Calculations on ZrNiAl [P-62m] (-4.5% biaxial strain in the (0001) plane, other dimensions held) with PET-MAD-S 1.6 (machine-learned potential) yield an energy relative to the unstrained cell of 58.59 meV/atom and a mean in-plane stress, positive in tension of -13.89 GPa.